Simulation summary

Calculations on MgCrCl6 (space group #148) with HSE06 (remark: doubtful: the run may have ended in a false, metastable or unconverged electronic or spin state) yield a calculated energy band gap of 0.00 eV.
Calculations on Sr2CaCu (space group #99) (on the lattice of Sr2CaAu) with HSE06 yield a calculated energy band gap of 0.00 eV.
With vdW-DF3-opt1, we obtain for HfHgSe2 (space group #166) (on the lattice of HfHgS2) a calculated energy band gap of 0.00 eV.
With WC, we obtain for Ga4AlN4Sb (space group #44) a calculated energy band gap of 0.00 eV.